Computed values

Task: estimate the r2SCAN+rVV10 result for Cs2InAlF6 [Fm-3m].
Answer: magnetic moment per atom 0.00 μB per atom